Calculated properties

| Crystal | Space group | Theory | Cell volume per atom [Å³ per atom] |
|---|---|---|---|
| MgSr4Ba5 | P4/mmm | MACE-MPA-0 (machine-learned potential) | 55.1 |
| AgYCd2 | Imm2 | PBEsol | 20.9 |
| Cr8Nb3Ta | P-4m2 | PET-OMat-S (machine-learned potential) | 14.0 |
| In2Ga3P5 | Imm2 | MACE-MPA-0+D3(BJ) (machine-learned potential) | 22.5 |
| Pd8W | I4/mmm | PET-OMat-S (machine-learned potential) | 15.2 |
| Si8C2Sn5Ge | Amm2 | r²SCAN | 21.3 |
| Ga3AlLa4O12 | P-1 | MACE-MPA-0 (machine-learned potential) | 11.9 |
| Sn4PbSeTe4 | I4/mmm | r²SCAN | 31.8 |
| SnAg3Se4 | Fmm2 | PBEsol | 26.3 |
| NbTi | P4/mmm | r²SCAN | 17.5 |
| TaHfSi | Fmmm | SG4 | 17.4 |
| Au2Zr | I4/mmm | r²SCAN | 18.8 |